Calculated properties

Formula	Case	Theory	Remark	Result
N substituting for O near the a-HfO2/a-InGa3Zn2O8 interface	d = 1.5 Å from interface 1 into a-InGa3Zn2O8, first shell 2 Ga / 1 Hf	TASK	one site in one model; a metastable level in HSE06; the same calculation in HSE06 missed its lab check	defect level (0/-1) above EV of a-InGa3Zn2O8 1.08 eV
near-interface N_O plus H in an a-Al2O3/a-InGa3Zn2O8 stack	d_int = 2.5 Å (in a-InGa3Zn2O8, from interface #1)	DFT-HSE06	one site in one model; a metastable level; the glass itself may hold the carrier; the passivant doesn't stay bonded at the defect; includes a wider rearrangement of the stack; an unsure charge correction; this method missed its lab check	defect level (+6/+5) above EV of a-InGa3Zn2O8 2.15 eV; defect level (+5/+4) above EV of a-InGa3Zn2O8 2.15 eV; defect level (+4/+3) above EV of a-InGa3Zn2O8 2.47 eV; defect level (+3/+2) above EV of a-InGa3Zn2O8 2.47 eV; defect level (+2/+1) above EV of a-InGa3Zn2O8 2.55 eV